DFT results

## hydroxylated (101) face of α-cristobalite SiO$_2$ with 4.9 OH nm⁻² present as single silanols, band of the C-H stretch of CH bonded to two C and O (3 modes per cell) at the reacting site after the step O-H* + Hf(OiPr)4 → O-Hf(OiPr)3* + iPrOH, simulation cell of 1.6 nm²
r2SCAN+rVV10 results
remark: such values missed their lab check in r2SCAN+rVV10; the product may have lower forms
harmonic wavenumber of the band's lowest mode: 2960 cm-1
harmonic wavenumber of the band's highest mode: 2984 cm-1
harmonic wavenumber (as seen by a field normal to the surface): 2975 cm-1
harmonic wavenumber (as seen by a field parallel to the surface): 2970 cm-1

## the reaction H2* + Cl* → HCl* + H* on Ni-terminated δ-Ni2Si(100) (axes b < a < c) precovered with 5.7 Cl per nm², 1.05 nm² cell
RPBE//rev-vdW-DF2 results
remark: the clean surface's value is doubtful
energy of the transition state less that on the clean surface, both relative to the gas: 0.51 eV